DFT results

compound & case & theory & remark & electron affinity [eV] \\
\hline
GeScSbTe4 & nanosheet & PBEsol & doubtful & 4.72 \\